Computed values

formula & case & functional & remark & result \\
\hline
O vacancy with added F near the interface of SiO2 on the polar faces of 4H-SiC (model 3) & d = 0.8 Å into a-SiO$_{2}$ from interface 1, 4H-SiC(0001) Si face / a-SiO$_{2}$ & HSE & one site in one model; the passivant doesn't stay bonded at the defect; this method missed its lab check & isotropic C$\bar{1}$3 hyperfine coupling of the atom with the largest spin density, charge state 0 91.6 MHz \\
fluorine incorporated in place of oxygen in an amorphous oxide of In, Ga and Zn in the atomic ratio 2:3:1 & site: O, original bond lengths: O–Ga 1.95 and 2.12 Å, O–In 2.13 and 2.30 Å & HSE06 (relaxed in HSE06) & a learned potential made the glass; not checked against measurements; one site in one model & Fermi level, counted upwards from the conduction band minimum, at which the ion takes two electrons and parts into a neutral O vacancy and a distant ion (charge +1) 0.69 eV \\
the reaction CH3CH2I* → C2H5* + I* on Ru(0001) precovered with 1.9 (MeCp) per nm² & 1.59 nm² cell & r2SCAN+rVV10//rev-vdW-DF2 & the same calculation in rev-vdW-DF2 missed its lab check on clean surfaces' barriers; the clean surface's cell may differ in width; further bonds break past the saddle & change in apparent activation energy relative to the clean surface, both measured from the gas phase 0.27 eV \\
H-covered Ge(111) & reaction H* + H* → H2(g) (recombinative desorption) at two neighbouring top atoms (Ge-H and Sn-H), 1.25 nm² cell & r2SCAN+rVV10 & not checked against measurements & ΔE to the non-interacting products (reaction energy) 1.21 eV; reaction energy to the adsorbed products, before desorption 1.15 eV; desorption energy E$_{des}$ (gaseous product) 0.07 eV \\